Relaxed structures from a DFT study of interstitial Mn in GaAl3P4 (P-43m)

They can include metastable forms and reference structures, such as a clean host or a free molecule. Learned potentials proposed many of the starting structures, and made any amorphous part.

A periodic cell (Al18Ga6MnP24, charge +3, atomic moments summing to 3.7 μB), relaxed in r2SCAN:
49
Lattice="-5.4726 -5.4726 5.4726 -5.4726 5.4726 5.4726 -5.4726 0 -10.9453" pbc="T T T"
P -6.822 1.341 -6.86
Al -8.208 -2.617 -5.477
Ga -5.463 -0.005 -5.461
Al -8.208 2.606 -5.476
P -9.577 -4.084 -4.096
P -6.824 -1.348 -4.087
P -9.593 1.341 -4.091
Al -10.903 2.78 -2.778
Al -10.986 -2.692 -2.7
Al -5.466 -2.733 -2.726
Al -8.193 0.005 -2.727
Al -2.75 -0.007 -2.741
Al -5.412 2.669 -2.676
P -9.551 -1.379 -1.381
P -4.104 -1.362 -1.375
P -12.311 1.388 -1.382
P -6.845 1.372 -1.355
P -6.822 -4.084 -1.348
P -9.584 4.09 -1.345
Al -8.198 -2.732 0.014
Mn -13.681 -0.008 -0.003
Ga -10.816 -0.005 0.012
Ga -5.471 -0.022 -0.005
Ga -0.129 -0.008 -0.024
Al -8.195 2.734 0.007
P -9.573 -4.097 1.354
P -12.311 -1.376 1.38
P -6.837 -1.36 1.369
P -1.389 -1.379 1.376
P -9.558 1.389 1.391
P -4.099 1.372 1.351
P -6.841 4.123 1.37
Al -5.476 -2.733 2.719
Al -8.192 -0.007 2.735
Al -2.749 0.006 2.721
Al -5.533 2.669 2.667
Al -13.673 -0.001 2.856
P -6.859 -4.082 4.076
P -9.576 -1.352 4.095
P -4.118 -1.348 4.08
P -6.843 1.375 4.114
P -4.104 4.096 4.088
Al -8.221 -2.738 5.46
Ga -10.943 -0.016 5.468
Ga -5.478 -0.005 5.454
Al -8.217 2.741 5.455
P -6.832 -1.381 6.811
P -9.594 1.388 6.815
Al -8.215 0.001 8.083

A periodic cell (Al18Ga6MnP24, charge +1, atomic moments summing to 3.7 μB), relaxed in r2SCAN:
49
Lattice="-5.4726 -5.4726 5.4726 -5.4726 5.4726 5.4726 -5.4726 0 -10.9453" pbc="T T T"
P -6.827 1.335 -6.856
Al -8.204 -2.692 -5.478
Ga -5.463 -0.006 -5.468
Al -8.213 2.619 -5.474
P -9.603 -4.097 -4.078
P -6.837 -1.363 -4.101
P -9.593 1.33 -4.092
Al -10.912 2.762 -2.777
Al -10.976 -2.712 -2.703
Al -5.472 -2.728 -2.738
Al -8.197 0.001 -2.729
Al -2.748 -0.001 -2.741
Al -5.441 2.715 -2.705
P -6.822 -4.083 -1.353
P -9.563 -1.377 -1.373
P -4.103 -1.368 -1.376
P -12.279 1.379 -1.407
P -6.838 1.368 -1.365
P -9.575 4.097 -1.367
Al -8.204 -2.732 0.01
Mn -13.676 -0.004 -0.002
Ga -10.854 0.026 0.005
Ga -5.47 -0.013 -0.004
Ga -0.089 0.018 -0.014
Al -8.196 2.74 -0.006
P -9.577 -4.1 1.361
P -12.314 -1.402 1.369
P -6.839 -1.366 1.369
P -1.382 -1.376 1.369
P -9.553 1.392 1.385
P -4.104 1.368 1.358
P -6.849 4.117 1.364
Al -5.472 -2.727 2.732
Al -8.195 -0.001 2.736
Al -2.748 0.002 2.725
Al -5.5 2.715 2.697
Al -13.668 0.021 2.812
P -6.86 -4.083 4.083
P -9.568 -1.356 4.103
P -4.105 -1.365 4.096
P -6.839 1.374 4.105
P -4.102 4.072 4.097
Al -8.22 -2.733 5.471
Ga -10.945 -0.01 5.469
Ga -5.482 -0.008 5.46
Al -8.212 2.739 5.458
P -6.841 -1.377 6.834
P -9.595 1.389 6.82
Al -8.219 0.025 8.13

A periodic cell (Al18Ga6MnP24, charge -1, atomic moments summing to 2.6 μB), relaxed in r2SCAN:
49
Lattice="-5.4726 -5.4726 5.4726 -5.4726 5.4726 5.4726 -5.4726 0 -10.9453" pbc="T T T"
P -6.856 -1.381 -9.559
Al -8.212 0.007 -8.201
P -6.844 1.369 -6.837
Al -8.222 -2.743 -5.49
Ga -5.468 -0.005 -5.484
Al -8.21 2.731 -5.468
P -9.599 -4.111 -4.131
P -6.845 -1.369 -4.108
P -9.59 1.371 -4.111
P -4.111 1.365 -4.106
Al -10.957 -2.74 -2.75
Mn -8.203 -2.737 -2.74
Al -8.21 0.029 -2.737
Al -2.742 0.012 -2.734
Al -10.944 2.733 -2.731
Al -5.475 2.732 -2.741
P -9.576 -1.368 -1.366
P -4.103 -1.362 -1.369
P -12.311 1.365 -1.37
P -6.831 1.373 -1.362
P -9.577 4.101 -1.372
Al -8.198 -2.741 0.013
Ga -10.959 -0.004 0.016
Ga -5.471 0 0
Al -8.213 2.734 -0.007
P -12.321 -1.376 1.374
P -6.836 -1.364 1.367
P -9.575 1.369 1.365
P -4.1 1.376 1.369
P -6.86 4.095 1.381
Al -5.473 -2.732 2.736
Al -13.684 0 2.736
Al -8.207 0.005 2.727
Al -10.938 2.729 2.749
Al -5.475 2.733 2.736
P -6.836 -4.1 4.103
P -9.565 -1.379 4.087
P -4.111 -1.362 4.103
P -12.294 1.357 4.131
P -6.849 1.376 4.104
Al -8.203 -2.737 5.469
Ga -10.938 -0.041 5.481
Ga -5.478 0 5.471
Al -8.219 2.738 5.474
Ga -5.483 5.432 5.466
P -6.847 -1.364 6.839
P -9.584 1.374 6.84
Al -8.207 0.013 8.204
P -9.562 -1.377 9.562

A periodic cell (Al18Ga6MnP24, charge -3), relaxed in r2SCAN:
49
Lattice="-5.4726 -5.4726 5.4726 -5.4726 5.4726 5.4726 -5.4726 0 -10.9453" pbc="T T T"
Al -8.198 -0.001 -8.191
P -6.829 1.396 -6.861
P -9.571 -1.373 -6.829
Ga -10.938 -0.002 -5.462
Ga -5.473 0.012 -5.488
Al -8.195 2.725 -5.456
Ga -10.927 5.448 -5.466
Al -8.21 -2.736 -5.407
P -9.607 -4.118 -4.139
P -12.299 -1.376 -4.092
P -6.814 -1.345 -4.142
P -9.569 1.357 -4.093
Mn -8.2 -2.755 -2.736
Al -10.868 -2.731 -2.738
Al -5.553 -2.733 -2.737
Al -8.209 -0.074 -2.738
Al -13.663 0.009 -2.731
Al -2.759 0.009 -2.747
Al -10.934 2.727 -2.722
Al -5.486 2.727 -2.748
P -4.121 -1.373 -1.385
P -12.326 1.387 -1.354
P -6.852 1.358 -1.381
P -9.565 4.12 -1.386
P -9.608 -1.34 -1.337
Al -8.21 -2.729 -0.063
Ga -10.953 0.011 0.019
Ga -5.481 0 -0.012
Al -8.229 2.726 -0.018
P -9.569 -4.082 1.352
P -12.334 -1.356 1.391
P -6.847 -1.372 1.355
P -9.591 1.395 1.388
P -4.092 1.364 1.367
P -6.865 4.077 1.385
Al -5.473 -2.728 2.736
Al -8.221 0 2.718
Al -13.685 0.062 2.737
Al -5.475 2.721 2.736
P -6.841 -4.112 4.09
P -9.567 -1.388 4.095
P -12.29 1.355 4.14
P -6.854 1.364 4.106
P -4.084 4.079 4.085
Al -8.189 -2.738 5.47
Ga -10.971 -0.023 5.464
Al -8.233 2.736 5.47
P -9.579 1.363 6.849
P -6.854 4.08 6.85

A periodic cell (Al18Ga6MnP24, charge -2, atomic moments summing to 2 μB), relaxed in r2SCAN with forces of up to 0.12 eV/Å left:
49
Lattice="-5.4726 -5.4726 5.4726 -5.4726 5.4726 5.4726 -5.4726 0 -10.9453" pbc="T T T"
Al -8.201 0.009 -8.2
P -6.828 1.385 -6.853
P -9.559 4.085 -6.856
Al -8.21 -2.74 -5.491
Ga -10.944 0.002 -5.465
Ga -5.477 0 -5.479
Al -8.194 2.73 -5.462
Ga -10.943 5.434 -5.469
P -9.595 -4.097 -4.165
P -12.3 -1.373 -4.096
P -6.84 -1.37 -4.138
P -9.569 1.361 -4.102
P -4.117 1.37 -4.096
Al -10.894 -2.738 -2.742
Mn -8.204 -2.741 -2.738
Al -5.528 -2.74 -2.731
Al -13.671 0.004 -2.739
Al -8.21 -0.039 -2.736
Al -2.75 0.004 -2.738
Al -10.929 2.734 -2.734
Al -5.491 2.733 -2.737
P -4.119 -1.37 -1.379
P -12.305 1.37 -1.378
P -6.851 1.361 -1.37
P -9.567 4.122 -1.385
P -6.827 -4.102 -1.308
P -9.584 -1.37 -1.337
Al -8.211 -2.74 0.015
Ga -10.949 0.002 0.011
Ga -5.476 0.002 -0.007
Al -8.229 2.732 -0.012
P -12.331 -1.354 1.388
P -6.841 -1.358 1.372
P -9.593 1.386 1.381
P -4.096 1.371 1.364
P -6.861 4.083 1.381
Al -5.474 -2.733 2.735
Al -8.218 0.01 2.727
Al -13.684 0.059 2.735
Al -5.473 2.727 2.736
P -6.837 -4.111 4.096
P -9.561 -1.387 4.092
P -4.109 -1.357 4.099
P -6.85 1.372 4.108
Al -8.188 -2.739 5.472
Ga -10.952 -0.039 5.468
Al -8.233 2.735 5.47
P -9.583 1.362 6.845
P -6.858 4.083 6.852

A periodic cell (Al18Ga6MnP24, atomic moments summing to 3.2 μB), relaxed in r2SCAN:
49
Lattice="-5.4726 -5.4726 5.4726 -5.4726 5.4726 5.4726 -5.4726 0 -10.9453" pbc="T T T"
P -6.822 1.346 -6.857
Al -8.189 -2.676 -5.497
Ga -5.468 -0.009 -5.469
Al -8.197 2.684 -5.496
P -9.575 -4.107 -4.109
P -6.832 -1.361 -4.093
P -9.57 1.354 -4.114
Al -10.916 2.745 -2.77
Al -10.955 -2.732 -2.726
Al -8.204 0.005 -2.736
Al -2.744 -0.001 -2.742
Al -5.45 2.721 -2.72
P -6.823 -4.088 -1.355
P -9.567 -1.377 -1.377
P -4.099 -1.371 -1.37
P -12.282 1.417 -1.403
P -6.842 1.37 -1.367
P -9.582 4.092 -1.364
Al -8.204 -2.732 0.003
Mn -13.683 0.007 -0.011
Ga -10.91 0.007 -0.019
Ga -5.471 -0.009 -0.006
Ga -0.087 -0.013 -0.021
Al -8.204 2.739 -0.001
P -9.572 -4.102 1.36
P -12.317 -1.383 1.402
P -6.843 -1.364 1.37
P -1.384 -1.382 1.376
P -9.571 1.374 1.367
P -4.098 1.365 1.355
P -6.846 4.114 1.367
Al -5.469 -2.732 2.732
Al -8.205 0.005 2.734
Al -2.742 0.001 2.734
Al -10.94 2.739 2.733
Al -5.491 2.715 2.705
Al -13.668 -0.001 2.809
P -6.858 -4.086 4.086
P -9.573 -1.356 4.101
P -4.115 -1.356 4.093
P -6.841 1.372 4.105
P -4.143 4.076 4.097
Al -8.216 -2.728 5.47
Ga -10.938 0 5.479
Ga -5.479 -0.003 5.47
Al -8.213 2.729 5.472
P -6.841 -1.379 6.841
P -9.573 1.369 6.85
Al -8.199 -0.002 8.199

A periodic cell (Al18Ga6MnP24, charge +2, atomic moments summing to 4.3 μB), relaxed in r2SCAN:
49
Lattice="-5.4726 -5.4726 5.4726 -5.4726 5.4726 5.4726 -5.4726 0 -10.9453" pbc="T T T"
P -6.827 1.339 -6.857
Al -8.209 -2.623 -5.476
Ga -5.463 0.001 -5.461
Al -8.207 2.628 -5.476
P -9.587 -4.088 -4.086
P -6.825 -1.353 -4.09
P -9.588 1.34 -4.094
Al -10.902 2.779 -2.781
Al -10.987 -2.693 -2.699
Al -5.469 -2.732 -2.73
Al -8.189 0.009 -2.728
Al -2.747 -0.005 -2.74
Al -5.419 2.69 -2.687
P -9.547 -1.384 -1.383
P -4.105 -1.365 -1.377
P -12.301 1.385 -1.391
P -6.838 1.369 -1.361
P -6.823 -4.088 -1.349
P -9.583 4.088 -1.346
Al -8.193 -2.734 0.019
Mn -13.68 -0.003 -0.003
Ga -10.823 -0.001 0.001
Ga -5.471 -0.014 -0.004
Ga -0.12 0.002 -0.01
Al -8.19 2.732 0.006
P -9.571 -4.103 1.36
P -12.301 -1.39 1.387
P -6.836 -1.364 1.37
P -1.394 -1.383 1.375
P -9.56 1.385 1.385
P -4.106 1.369 1.356
P -6.846 4.117 1.366
Al -5.474 -2.733 2.723
Al -8.196 -0.004 2.732
Al -2.753 0.009 2.721
Al -5.524 2.691 2.681
Al -13.674 0.004 2.848
P -6.858 -4.086 4.081
P -9.568 -1.356 4.1
P -4.118 -1.353 4.082
P -6.845 1.37 4.107
P -4.115 4.082 4.082
Al -8.222 2.738 5.449
Al -8.226 -2.741 5.461
Ga -10.944 -0.014 5.469
Ga -5.479 0.002 5.453
P -6.833 -1.383 6.812
P -9.592 1.383 6.816
Al -8.215 0.004 8.093

A periodic cell (Al18Ga6MnP24, charge +2, atomic moments summing to 4.3 μB), relaxed in r2SCAN:
49
Lattice="-5.4726 -5.4726 5.4726 -5.4726 5.4726 5.4726 -5.4726 0 -10.9453" pbc="T T T"
P -6.855 1.372 -6.851
Al -8.198 -2.713 -5.591
Ga -5.398 0.073 -5.548
Al -8.212 2.755 -5.495
P -9.575 -4.101 -4.137
P -6.805 -1.334 -4.139
P -9.58 1.395 -4.136
Al -11.034 -2.717 -2.759
Al -8.192 0.121 -2.754
Al -10.938 2.755 -2.768
Mn -8.192 -2.709 -2.75
Al -2.708 0.012 -2.741
P -9.58 -1.335 -1.368
P -4.07 -1.341 -1.366
P -12.295 1.372 -1.41
P -6.808 1.395 -1.367
P -9.569 4.09 -1.378
Ga -5.445 0.018 -0.01
Ga -10.984 0.076 0.041
Al -8.175 2.755 -0.01
Al -8.186 -2.716 0.085
P -12.29 -1.379 1.342
P -9.528 1.371 1.348
P -9.566 -4.098 1.378
P -1.361 -1.35 1.36
P -6.809 -1.336 1.367
P -4.093 1.391 1.351
P -6.831 4.119 1.363
Al -10.926 -2.718 2.735
Al -5.458 -2.726 2.719
Al -13.666 -0.075 2.719
Al -8.175 0.015 2.74
Al -2.739 0.017 2.703
Al -5.458 2.745 2.721
Al -10.822 2.756 2.724
P -6.832 -4.073 4.086
P -9.554 -1.355 4.079
P -4.106 -1.338 4.071
P -12.28 1.369 4.103
P -6.822 1.39 4.091
Ga -5.466 0.018 5.446
Ga -5.522 5.43 5.39
Al -8.205 -2.726 5.459
Ga -10.864 -0.048 5.52
Al -8.183 2.746 5.456
P -6.843 -1.34 6.807
P -9.558 1.398 6.826
Al -8.207 0.012 8.18
P -9.556 -1.354 9.551

A periodic cell (Al18Ga6MnP24, charge +1, atomic moments summing to 3.7 μB), relaxed in r2SCAN with forces of up to 0.16 eV/Å left:
49
Lattice="-5.4726 -5.4726 5.4726 -5.4726 5.4726 5.4726 -5.4726 0 -10.9453" pbc="T T T"
P -6.85 1.357 -6.873
Al -8.196 -2.728 -5.482
Ga -5.434 -0.003 -5.457
Al -8.194 2.766 -5.431
P -9.566 -4.099 -4.125
P -6.844 -1.351 -4.121
P -9.571 1.379 -4.111
Al -10.885 -2.703 -2.751
Al -5.473 -2.72 -2.755
Al -8.2 0.014 -2.751
Al -2.748 0.017 -2.761
Al -10.936 2.748 -2.746
P -6.845 -4.079 -1.393
P -9.567 -1.338 -1.373
P -4.102 -1.35 -1.39
P -12.303 1.384 -1.382
P -6.853 1.407 -1.398
P -9.574 4.123 -1.394
Ga -5.519 -0.003 -0.059
Al -8.201 -2.72 -0.019
Ga -10.933 0.028 -0.012
Al -8.219 2.752 -0.017
P -6.853 4.136 1.333
P -9.569 -4.068 1.356
P -6.843 -1.351 1.356
P -12.296 -1.334 1.354
P -4.098 1.349 1.352
P -9.574 1.394 1.356
Al -10.944 -2.716 2.717
Al -5.484 -2.728 2.706
Al -2.738 -0.093 2.714
Al -13.676 0.015 2.723
Al -8.214 0.016 2.71
Al -5.533 2.774 2.709
P -6.85 -4.093 4.075
P -4.118 -1.396 4.098
P -9.595 -1.331 4.079
P -6.851 1.377 4.083
P -4.125 4.117 4.118
Al -8.22 -2.702 5.395
Ga -10.953 0.031 5.447
Ga -5.42 0.054 5.405
Al -8.225 2.743 5.446
Ga -5.519 -5.427 5.491
P -6.817 -1.34 6.789
P -9.582 1.383 6.82
P -6.83 4.079 6.806
Mn -8.206 -2.726 8.177
Al -8.208 0.049 8.198

A periodic cell (Al18Ga6MnP24, atomic moments summing to 3.1 μB), relaxed in r2SCAN with forces of up to 0.21 eV/Å left:
49
Lattice="-5.4726 -5.4726 5.4726 -5.4726 5.4726 5.4726 -5.4726 0 -10.9453" pbc="T T T"
P -6.843 1.369 -6.854
Al -8.182 -2.713 -5.506
Ga -5.411 0.03 -5.538
Al -8.2 2.747 -5.493
P -6.799 -1.3 -4.162
P -9.589 -4.109 -4.112
P -9.574 1.393 -4.13
Al -11.006 -2.731 -2.77
Al -5.453 -2.714 -2.766
Al -2.719 0.009 -2.756
Al -8.171 0.061 -2.777
Al -10.938 2.747 -2.757
Mn -8.187 -2.708 -2.75
P -9.562 -1.38 -1.391
P -4.089 -1.356 -1.393
P -12.302 1.378 -1.388
P -6.816 1.391 -1.376
P -9.551 4.093 -1.4
Ga -10.94 0.024 -0.007
Ga -5.449 0.015 -0.024
Al -8.191 2.748 -0.014
Al -8.178 -2.727 0.053
P -12.282 -1.375 1.333
P -4.089 1.387 1.349
P -6.824 4.121 1.346
P -9.565 -4.102 1.362
P -1.355 -1.352 1.353
P -6.811 -1.333 1.364
P -9.56 1.38 1.353
Al -10.93 -2.728 2.72
Al -5.457 -2.713 2.724
Al -13.649 -0.041 2.705
Al -8.19 0.024 2.722
Al -2.728 0.012 2.714
Al -5.457 2.749 2.713
P -6.837 -4.078 4.076
P -9.553 -1.36 4.07
P -4.088 -1.351 4.088
P -12.312 1.358 4.124
P -6.825 1.391 4.086
Ga -5.454 0.018 5.448
Al -8.192 2.756 5.449
Al -8.199 -2.723 5.451
Ga -10.882 -0.001 5.478
P -6.841 -1.338 6.807
P -9.551 1.406 6.835
Al -8.194 0.021 8.188
P -9.551 -1.359 9.545
Ga -10.955 -0.008 10.887

A periodic cell (Al18Ga6MnP24, charge -1, atomic moments summing to 2.7 μB), relaxed in r2SCAN with forces of up to 0.17 eV/Å left:
49
Lattice="-5.4726 -5.4726 5.4726 -5.4726 5.4726 5.4726 -5.4726 0 -10.9453" pbc="T T T"
Al -8.166 -0.067 -8.203
P -9.551 -1.415 -6.819
P -6.823 1.316 -6.825
P -9.555 4.068 -6.809
Ga -10.906 -5.44 -5.469
Mn -10.892 -2.894 -5.471
Ga -10.902 0.022 -5.46
Ga -5.441 -0.036 -5.461
Al -8.175 2.701 -5.456
Al -8.146 -2.805 -5.428
P -12.263 -1.427 -4.098
P -6.802 -1.399 -4.086
P -9.531 1.343 -4.072
P -4.07 1.321 -4.099
P -12.262 4.075 -4.106
P -9.437 -4.123 -3.971
Al -10.875 -2.796 -2.672
Al -13.654 -0.066 -2.713
Al -2.726 -0.092 -2.744
Al -8.171 -0.041 -2.72
Al -10.918 2.705 -2.72
Al -5.424 2.681 -2.724
P -12.279 1.314 -1.364
P -6.804 1.33 -1.359
P -9.532 -1.395 -1.34
P -4.087 -1.429 -1.349
P -9.546 4.042 -1.336
Al -8.172 -2.784 0.019
Ga -10.907 -0.034 0.019
Ga -5.439 -0.035 0.013
Al -8.174 2.675 0.019
P -12.263 -1.425 1.382
P -6.809 -1.396 1.377
P -9.545 1.33 1.397
P -4.067 1.315 1.395
P -6.801 4.042 1.373
Al -5.471 -2.802 2.718
Al -13.628 -0.09 2.777
Al -8.173 -0.041 2.753
Al -10.928 2.685 2.755
Al -5.431 2.698 2.755
P -6.921 -4.124 4.009
P -9.551 -1.396 4.113
P -12.281 1.323 4.13
P -6.817 1.341 4.111
Al -8.212 -2.795 5.456
Ga -10.912 -0.035 5.49
Al -8.174 2.704 5.494
P -9.53 1.316 6.858

A periodic cell (Al18Ga6MnP24, charge -1, atomic moments summing to 2.8 μB), relaxed in r2SCAN:
49
Lattice="-5.4726 -5.4726 5.4726 -5.4726 5.4726 5.4726 -5.4726 0 -10.9453" pbc="T T T"
P -6.846 -1.375 -9.563
P -6.842 1.366 -6.839
Al -8.207 -2.695 -5.477
Ga -5.469 -0.001 -5.478
Al -8.209 2.741 -5.475
P -9.587 -4.1 -4.106
P -6.835 -1.356 -4.099
P -9.576 1.367 -4.108
Al -10.957 -2.742 -2.733
Al -5.479 -2.732 -2.74
Al -8.206 0.011 -2.742
Al -2.734 -0.002 -2.743
Al -10.937 2.73 -2.744
Al -5.462 2.716 -2.738
P -6.835 -4.099 -1.367
P -9.567 -1.377 -1.39
P -4.099 -1.371 -1.374
P -12.3 1.372 -1.373
P -6.84 1.369 -1.363
P -9.579 4.101 -1.375
Al -8.206 -2.73 -0.01
Mn -13.677 -0.006 -0.007
Ga -10.895 -0.012 0.013
Ga -5.471 -0.011 -0.005
Ga -0.044 -0.01 -0.023
Al -8.21 2.745 -0.007
P -9.563 -4.106 1.357
P -12.275 -1.38 1.396
P -6.841 -1.369 1.37
P -9.565 1.385 1.378
P -4.103 1.367 1.358
P -6.843 4.104 1.366
Al -5.463 -2.734 2.737
Al -13.664 -0.006 2.748
Al -8.21 -0.002 2.735
Al -2.736 0.009 2.736
Al -5.482 2.715 2.73
P -6.853 -4.09 4.09
P -9.575 -1.368 4.1
P -4.107 -1.356 4.093
P -6.852 1.364 4.107
P -4.139 4.09 4.068
Al -8.208 -2.728 5.473
Ga -10.943 -0.005 5.471
Ga -5.473 0 5.472
Al -8.206 2.74 5.478
P -6.839 -1.37 6.84
P -9.579 1.375 6.835
Al -8.225 -0.007 8.191

A periodic cell (Al18Ga6MnP24, atomic moments summing to 3.1 μB), relaxed in r2SCAN with forces of up to 0.17 eV/Å left:
49
Lattice="-5.4726 -5.4726 5.4726 -5.4726 5.4726 5.4726 -5.4726 0 -10.9453" pbc="T T T"
Al -8.185 0.013 -8.203
P -9.571 -1.423 -6.831
P -6.826 1.339 -6.808
P -9.563 4.035 -6.827
Ga -5.459 -0.037 -5.455
Al -8.186 -2.781 -5.386
Ga -10.951 -0.038 -5.43
Al -8.196 2.695 -5.442
P -9.577 -4.156 -4.073
P -12.298 -1.434 -4.091
P -6.818 -1.389 -4.071
P -9.571 1.327 -4.079
P -4.095 1.332 -4.082
P -12.293 4.107 -4.117
Al -10.938 -2.783 -2.71
Al -13.659 -0.095 -2.718
Al -8.198 -0.031 -2.715
Al -2.736 -0.041 -2.717
Mn -13.662 2.705 -2.715
Al -10.937 2.696 -2.718
Al -5.466 2.694 -2.721
P -9.557 -1.415 -1.363
P -9.574 4.065 -1.353
P -4.1 -1.403 -1.345
P -12.317 1.296 -1.302
P -6.837 1.339 -1.349
Al -8.206 -2.779 0.018
Ga -10.886 -0.062 0.046
Ga -16.372 -0.035 -0.018
Ga -5.467 -0.032 0.014
Al -8.2 2.706 0.015
P -12.305 -1.402 1.39
P -6.852 -1.389 1.374
P -4.113 1.337 1.385
P -9.556 1.35 1.399
P -6.836 4.07 1.392
Al -5.545 -2.782 2.745
Al -13.674 -0.042 2.759
Al -8.204 -0.032 2.758
Al -10.936 2.702 2.762
Al -5.475 2.695 2.754
P -6.85 -4.158 4.135
P -9.559 -1.417 4.113
P -12.315 1.341 4.117
P -6.83 1.32 4.123
Al -8.209 -2.783 5.496
Ga -10.96 -0.063 5.455
Al -8.194 2.698 5.469
P -9.597 1.314 6.875

A periodic cell (Al18Ga6MnP24, atomic moments summing to 3.2 μB), relaxed in r2SCAN with forces of up to 0.31 eV/Å left:
49
Lattice="-5.4726 -5.4726 5.4726 -5.4726 5.4726 5.4726 -5.4726 0 -10.9453" pbc="T T T"
Al -8.167 -0.019 -8.192
P -9.52 -1.44 -6.845
P -6.84 1.374 -6.834
Ga -5.479 -0.018 -5.48
Al -8.228 2.728 -5.481
Al -8.188 -2.77 -5.437
P -9.588 -4.114 -4.097
P -6.847 -1.364 -4.097
P -9.598 1.368 -4.116
P -4.127 1.359 -4.098
Al -8.234 -0.001 -2.751
Al -10.951 -2.74 -2.739
Al -5.488 -2.74 -2.737
Al -2.752 -0.005 -2.742
Al -10.965 2.729 -2.743
Al -5.496 2.736 -2.746
P -6.858 -4.099 -1.369
P -9.584 -1.37 -1.375
P -4.107 -1.383 -1.377
P -12.322 1.359 -1.375
P -6.88 1.383 -1.386
P -9.587 4.093 -1.379
Ga -5.508 -0.011 -0.084
Al -8.247 -2.755 -0.007
Ga -10.964 -0.017 -0.012
Al -8.235 2.733 0.002
P -6.87 4.112 1.35
P -12.335 -1.373 1.363
P -6.859 -1.373 1.362
P -9.611 1.365 1.356
P -4.131 1.36 1.37
Al -13.693 -0.007 2.739
Al -8.293 0.003 2.748
Al -5.501 2.806 2.743
Al -5.479 -2.799 2.755
Mn -5.508 0.018 2.806
P -6.867 -4.128 4.117
P -9.598 -1.401 4.115
P -6.921 1.423 4.089
Al -8.206 -2.746 5.475
Ga -10.967 -0.011 5.456
Ga -5.476 -0.021 5.455
Al -8.247 2.74 5.505
Ga -5.473 5.466 5.47
P -6.843 -1.375 6.833
P -9.6 1.34 6.832
P -6.847 4.098 6.827
Al -8.213 0.002 8.2
P -9.573 -1.359 9.574

A periodic cell (Al18Ga6MnP24, charge -1, atomic moments summing to 2.8 μB), relaxed in r2SCAN:
49
Lattice="-5.4726 -5.4726 5.4726 -5.4726 5.4726 5.4726 -5.4726 0 -10.9453" pbc="T T T"
Ga -5.479 0.001 -10.927
P -6.864 1.388 -6.828
Al -8.227 -2.719 -5.46
Ga -10.961 -0.001 -5.451
Ga -5.497 0.003 -5.469
Al -8.228 2.753 -5.456
P -9.589 -4.087 -4.086
P -12.327 -1.359 -4.077
P -6.86 -1.355 -4.085
P -9.598 1.388 -4.09
P -4.126 1.365 -4.105
Al -10.958 -2.722 -2.717
Al -5.494 -2.736 -2.719
Al -8.235 0.01 -2.723
Al -2.76 0.038 -2.712
Al -10.971 2.751 -2.724
P -6.86 -4.099 -1.351
P -15.059 -1.355 -1.353
P -4.113 -1.37 -1.368
P -12.337 1.382 -1.359
P -6.86 1.379 -1.36
P -9.601 4.115 -1.365
P -9.589 -1.361 -1.348
Al -8.223 -2.735 0.02
Ga -10.972 0.002 0.012
Ga -5.492 -0.048 0.011
Al -8.271 2.745 0.029
Mn -5.492 2.845 0.02
P -12.341 -1.353 1.385
P -6.87 -1.366 1.398
P -1.391 -1.36 1.377
P -9.612 1.366 1.382
P -4.131 1.382 1.39
P -6.933 4.093 1.44
Al -10.952 -2.727 2.715
Al -8.22 0.042 2.743
Al -2.752 0.01 2.747
Al -5.495 -2.736 2.751
Al -13.697 0.013 2.757
Al -5.504 2.748 2.791
P -6.846 -4.106 4.127
P -9.523 -1.377 4.055
P -4.123 -1.357 4.111
P -6.858 1.37 4.137
Al -8.193 -2.722 5.47
Ga -10.959 -0.009 5.485
Al -8.235 2.738 5.487
P -9.599 1.374 6.856
Al -8.233 0.01 8.217

A periodic cell (Al18Ga6MnP24, charge +1, atomic moments summing to 3.7 μB), relaxed in r2SCAN with forces of up to 0.14 eV/Å left:
49
Lattice="-5.4726 -5.4726 5.4726 -5.4726 5.4726 5.4726 -5.4726 0 -10.9453" pbc="T T T"
P -6.843 -1.367 -9.57
P -6.855 1.358 -6.842
Al -8.219 -2.72 -5.533
Ga -5.428 0.033 -5.516
Al -8.225 2.728 -5.48
P -9.571 -4.133 -4.098
P -6.812 -1.365 -4.137
P -9.584 1.362 -4.108
P -4.102 1.36 -4.092
Al -11.009 -2.723 -2.744
Mn -8.207 -2.733 -2.739
Al -8.211 0.026 -2.736
Al -2.729 -0.002 -2.733
Al -10.954 2.728 -2.748
Al -5.467 2.728 -2.726
P -4.094 -1.355 -1.354
P -12.319 1.361 -1.381
P -6.837 1.362 -1.366
P -9.593 4.063 -1.355
P -9.608 -1.368 -1.335
Ga -10.995 0.033 0.044
Ga -5.463 0.01 0.005
Al -8.197 2.728 0.006
Al -8.201 -2.721 0.06
P -12.305 -1.409 1.357
P -6.824 -1.351 1.372
P -9.565 1.357 1.368
P -4.102 1.377 1.373
P -6.846 4.104 1.369
Al -5.474 -2.734 2.736
Al -13.686 -0.106 2.736
Al -8.203 -0.002 2.743
Al -2.745 -0.001 2.729
Al -10.885 2.749 2.742
Al -5.475 2.735 2.736
P -6.852 -4.084 4.095
P -9.576 -1.369 4.095
P -4.123 -1.351 4.099
P -12.325 1.338 4.097
P -6.847 1.377 4.1
Ga -5.516 5.451 5.433
Al -8.219 -2.737 5.472
Ga -10.904 -0.022 5.509
Ga -5.485 0.011 5.466
Al -8.202 2.736 5.473
P -6.853 -1.355 6.825
P -9.569 1.388 6.849
Al -8.22 -0.001 8.205
P -9.575 -1.369 9.573
